We ran r²SCAN+rVV10 on Sr₉B₈O₂N₁₂S₅ [C2, No. 5] and found that its density is 3.40 g/cm³, its energy above competing phases is 69 meV/atom and its cohesive energy is 5.78 eV/atom.
We ran r2SCAN meta-GGA on the (21-3) HfGa₅ZnN₇ surface [P1, No. 1] and found that its surface energy is 1.8 J/m2.
We ran r2SCAN meta-GGA on Al₂ZnNi [Fm-3m, No. 225] and found that its volume is 13 Å³/atom.
When the (0001) Mo₆Ti₉N₁₄ surface [P6₃/mcm, No. 193] is calculated with r2SCAN meta-GGA, the surface energy is 1.9 J/m2.
When BaGe₄O₉ [Pca2₁, No. 29] is calculated with r2SCAN meta-GGA, the calculated band gap is 4.0 eV.
When Al₄In₆Cd₅S₂₀ [I-4, No. 82] is calculated with r²SCAN+rVV10, the magnetic moment is 0.0 μB/atom.
We ran r2SCAN meta-GGA on the (001) surface of Ta3Co2Pd2 [I4/mmm] and found that its surface energy is 1.9 J/m2.
When NbTaHf₂Ba₃O₁₂ [Cmmm, No. 65] is calculated with HSE06 (on a learned potential's structures, which DFT didn't relax again where its forces were small, with any size correction from that potential's own relaxations, and in HSE06's lattice), the migration barrier for interstitial Cu along the easiest path, by HSE06 is 0.56 eV.
When Ru₁₇Li₃ [P-6m2, No. 187] is calculated with r2SCAN meta-GGA, the magnetic moment is 0.0 μB/atom.
We ran r2SCAN meta-GGA on quartz-type BPO₄ [P3₁21, No. 152] and found that its calculated least direct gap is 8.21 eV.
We ran r2SCAN meta-GGA on the (11-21) Pb₂Zr surface [P6₂22, No. 180] and found that its work function is 4.0 eV.
When the (111) Sm₂Pr₃Ge₃ surface [P4/m, No. 83] is calculated with r2SCAN meta-GGA, the surface energy is 1.0 J/m2.